Simulation summary

According to HSE06, Gd3Sn7 in Cmmm, #65 has a magnetic moment of 2.13 μB/atom.
At the PBEsol level, CoPt5 in P4/mmm shows a magnetic moment of 0.46 μB/atom.